DFT results

compound, case, theory, remark, binding energy Eb of the aluminum 2p3/2 level with respect to the vacuum level of the surface without adsorbates (calibrated to one measured line) [eV]
bare α-Al2O3(0001), "surface Al atom (bonded to 3 O, and to O of the adsorbate; 0.2 Å above the adsorbate-free surface's top heavy atom) beside reacted SiMe3(OMe) (split into C3H9OSi (on Al and O) and CH3 (on Al)), coverage 0.73 per nm²", PBEsol ΔSCF on r2SCAN+rVV10 geometries, "its lab check passed, but had no case like this; its calibration, in a metal, may not carry over; other products may be lower", 78.40